DFT results

RuTlRbBr<sub>6</sub> (P312)
functional: r2SCAN+rVV10
electrons per atom (filled shells, Rb 4p): 6.0
band centre from the valence band top (filled shells, Rb 4p): -10.59 eV
electrons per atom (filled shells, Tl 6s): 1.4
band centre from the valence band top (filled shells, Tl 6s): -5.53 eV
electrons per atom (filled shells, Tl 6p): 1.2
electrons per atom (filled shells, Ru 4d): 6.9

V2IrC (R-3m)
functional: r2SCAN
electrons per atom (filled shells, V 3d): 3.9
band centre from the Fermi level (filled shells, V 3d): -2.94 eV
electrons per atom (filled shells, Ir 5d): 7.9
band centre from the Fermi level (filled shells, Ir 5d): -3.42 eV
electrons per atom (filled shells, C 2p): 3.3
band centre from the Fermi level (filled shells, C 2p): -4.83 eV

Zn<sub>5</sub>NiLa<sub>6</sub> (Immm)
functional: r2SCAN
electrons per atom (filled shells, La 5d): 2.6
band centre from the Fermi level (filled shells, La 5d): -1.71 eV
electrons per atom (filled shells, La 4f): 0.2
band centre from the Fermi level (filled shells, La 4f): -1.03 eV
electrons per atom (filled shells, Ni 3d): 8.8
band centre from the Fermi level (filled shells, Ni 3d): -1.83 eV

In<sub>5</sub>Ru<sub>2</sub>Sc<sub>4</sub> (P2/m)
functional: r2SCAN
electrons per atom (filled shells, Sc 3d): 1.8
band centre from the Fermi level (filled shells, Sc 3d): -1.87 eV
electrons per atom (filled shells, Ru 4d): 7.5
band centre from the Fermi level (filled shells, Ru 4d): -2.11 eV
electrons per atom (filled shells, In 5s): 1.2
band centre from the Fermi level (filled shells, In 5s): -5.62 eV